Computed values

## Al (Fm-3m), cleavage through a sheet of Mg on Al sites in the (111) plane, 3.63 Mg per nm² or 1 per 4 primitive cells of the plane, neutral cell, cut between atomic planes 2.30 Å apart
r²SCAN results
remark: not checked against measurements
ideal work of separation to form two relaxed surfaces: 1.707 J m-2

## cubic copper (Fm-3m, #225), cleavage along the (210) plane, bulk interplanar distance at the cut d = 0.80 Å
PBEsol on rescaled r2SCAN geometries results
remark: not checked against measurements
ideal work of separation to form two surfaces relaxed with (1×1) periodicity: 4.00 J m-2
unrelaxed work of separation (both surfaces combined): 4.13 J m-2
σ_max of the rigid traction–separation curve (estimated at the r²SCAN peak position): 24.2 GPa